Calculated properties

Calculations on hR24-tungsten triboride (space group R-3m) with DFT (r2SCAN) yield an E_surf for the lowest-energy termination of the most easily formed face in the B-rich limit of 2.89 J/m².

With DFT (r2SCAN), we obtain for the (201) face of Ti2WSi2 (space group P4/mbm) an E_vac − E_F of 4.59 eV.

Calculations on SnTe5 (space group P-3m1) with hybrid DFT (HSE06) yield a calculated bandgap of 0.00 eV.

With r²SCAN+rVV10, we obtain for TaMoN (space group P4/nmm) a magnetic moment per atom of 0.00 μB per atom.